Calculated properties

L21 Fe2SnTi by DFT-HSE06 => calculated band gap 1.66 eV
monoclinic C2HfN2Nb3 [Cm, no. 8] by DFT-HSE06 => calculated band gap 0.00 eV